Li4CrVO6 [C2]
functional: r2SCAN+U
nearest neighbours (V–O): 1.87 Å
nearest neighbours (Cr–O): 1.97 Å
nearest neighbours (Li–O): 2.01 Å

KMg2(HPO4)(PO4)·15H2O [P1]
functional: r2SCAN+rVV10
nearest neighbours (H–O): 0.97 Å
nearest neighbours (P–O): 1.52 Å
nearest neighbours (Mg–O): 1.99 Å
nearest neighbours (K–O): 2.65 Å

Li4MgGa [P6/mmm]
functional: r²SCAN
nearest neighbours (Li–Li): 2.51 Å
nearest neighbours (Mg–Ga): 2.80 Å

Ba2La3Si7 [P-62m]
functional: r²SCAN
nearest neighbours (Si–Si): 2.44 Å
nearest neighbours (La–Si): 3.14 Å
nearest neighbours (Ba–Si): 3.49 Å